Simulation summary

- Al5Co6Ti in Cmmm, no. 65, neutral aluminum-on-cobalt antisite (next to 7 Al and 1 Ti), 36-atom host supercell: r2SCAN meta-GGA spin polarisation near the Fermi level 36.71 %, net spin moment of the cell 6.98 μB, largest spin moment on one atom 0.669 μB
- tetragonal CuSrO2, copper-site chromium, sublattice concentration 1/8: r2SCAN meta-GGA spin polarisation near the Fermi level 33.14 %, net spin moment of the cell 4.495 μB